DFT results

Compound; System; Functional; Remark; Reaction energy ΔEr (EFS − EIS) [eV]
a Si dangling bond (backed by two Si and one O) near the interface of Al2O3 on Si(001); 0.6 Å into the Si from interface 2, the lower (001) face of Si against Al2O3, total charge 0, reaction: Si• + HCl → Si-Cl + H; HSE; "one path at one site in one model; the released atom ends up bonded, not free; an end point may not be fully relaxed; not checked against measurements"; -1.15
regular Hf-O bond near the interface of amorphous HfO₂ on monolayer MoS₂; 2.1 Å into the amorphous HfO2 from interface 1, total charge 0, reaction: Hf-O + HF → Hf-F + H-O; r2SCAN+rVV10; "one path at one site in one model; the start was held apart, and is no minimum; not checked against measurements"; -1.31
O₂Si-back-bonded Si dangling bond near the SiO₂/Si(001) interface of model 2; 0.9 Å into the amorphous SiO2 from interface 1, total charge 0, reaction: Si-F → bare Si + F in a nearby bond; HSE; "one path at one site in one model; the end is hardly a minimum; not checked against measurements"; 3.13
threefold-coordinated Ge with a dangling bond, bonded to two Ge and one Si, near the interface of SiO₂ on strain-relaxed Si₀.₂₅Ge₀.₇₅(001); 0.5 Å into the Si0.25Ge0.75 from interface 2, total charge 0, reaction: Ge• + HF → Ge-F + H; HISS; "one path at one site in one model; not checked against measurements"; 1.44
normal Hf-O bond at the orthorhombic Hf₀.₅Zr₀.₅O₂(100)/amorphous Al₂O₃ interface; 0.0 Å into the amorphous Al2O3 from interface 1, total charge 0, reaction: among the atoms of Hf-O + H2, a step that breaks Hf-O and H-H and forms Zr-H, Al-H and O-H; HSE; "one path at one site in one model; not checked against measurements"; 0.54
Si₂Ge≡Ge• centre near the SiO₂/relaxed Si₀.₅Ge₀.₅(001) interface; 0.5 Å into the Si0.5Ge0.5 from interface 2, total charge 0, reaction: Ge• + HCl → Ge-Cl + H; HSE; "one path at one site in one model; the released atom ends up bonded, not free; not checked against measurements"; -0.62
an As dangling bond (backed by one As, one Ga and one In) near the interface of Al2O3 on As-terminated In0.5Ga0.5As(001); 1.4 Å into the In0.5Ga0.5As from interface 2, the lower As-terminated (001) face of In0.5Ga0.5As against Al2O3, total charge 0, reaction: As-F + H2O → As-OH + HF; r2SCAN+rVV10; "one path at one site in one model; the end was held apart, and is no minimum; the path dips below its end; the end differs between HSE06 and r2SCAN; not checked against measurements"; 1.10
near-interface O vacancy in Al₂O₃/4H-SiC(0001); 3.4 Å into the amorphous Al2O3 from interface 1, the Si face, (0001), of 4H-SiC against Al2O3, total charge +1, reaction: H in the O vacancy → the vacancy + H on a nearby anion; r²SCAN; "one path at one site in one model; may include a change elsewhere in the stack; the products have a lower arrangement; not checked against measurements"; 1.73
near-interface O vacancy in HfO₂/SiO₂/strained Si₀.₅Ge₀.₅(001) (in-plane lattice constant of Si); 0.3 Å into the Si0.5Ge0.5 from interface 1, the upper (001) face of Si0.5Ge0.5 against SiO2, total charge 0, reaction: Si-Si + HF → Si-F + H-Si; RPBE; "one path at one site in one model; an end point may not be fully relaxed; the path dips below its start; not checked against measurements"; -0.76
O vacancy near the interface of an amorphous Al₂O₃ layer on a WSe₂ monolayer; 2.1 Å into the amorphous Al2O3 from interface 1, total charge +1, reaction: H in the O vacancy → the vacancy + H on a nearby anion; r2SCAN+rVV10; "one path at one site in one model; may include a change elsewhere in the stack; an end point may not be fully relaxed; the end is hardly a minimum; the path dips below its start; the reactants have a lower arrangement; not checked against measurements"; 2.30
near-interface Si dangling bond with two Si and one O back-bonds at SiO₂ on Si-strained Si₀.₇₅Ge₀.₂₅(001); 0.7 Å into the Si0.75Ge0.25 from interface 2, total charge 0, reaction: Si-F → bare Si + F in a nearby bond; HISS; "one path at one site in one model; not checked against measurements"; 2.27
gallium dangling bond back-bonded to three nitrogen atoms near the interface of SiO₂ on polar GaN faces; 0.7 Å into the GaN from interface 1, the Ga face, (0001), of GaN against SiO2, total charge 0, reaction: among the atoms of Ga-H + H′2, a step that breaks Ga-O, Ga-H and H-H and forms Ga-H and H-H; RPBE; "one path at one site in one model; the products have a lower arrangement; not checked against measurements"; 0.69
V_O near the a-ZrO₂/a-Al₂O₃ interface; 0.6 Å into the amorphous ZrO2 from interface 1, total charge 0, reaction: the O vacancy + H2 → 2 H on its cations; HSE; "one path at one site in one model; the H2 is bound to the site; an end point may not be fully relaxed; the start is hardly a minimum; not checked against measurements"; -1.17
a Ge dangling bond (backed by three Ge) near the interface of HfO2 on Ge(001); 0.7 Å into the Ge from interface 2, the lower (001) face of Ge against HfO2, total charge 0, reaction: Ge-H + HF → Ge-F + H2; HISS; "one path at one site in one model; an end point may not be fully relaxed; the path dips below its start; not checked against measurements"; 0.37
a regular Si-O bond near the interface of monoclinic HfO2(001) on amorphous SiO2; 0.6 Å into the amorphous SiO2 from interface 1, total charge 0, reaction: Si-O + a free H atom → Si• + H-O; HSE; "one path at one site in one model; the bonds that change differ from those named; not checked against measurements"; 0.04
a Si dangling bond (backed by three C) near the interface of SiO2 on 4H-SiC(11-20); 0.8 Å into the 4H-SiC from interface 1, total charge 0, reaction: Si-H + H2O → Si-OH + H2; RPBE; "one path at one site in one model; the reactants have a lower arrangement; the products have a lower arrangement; not checked against measurements"; 1.19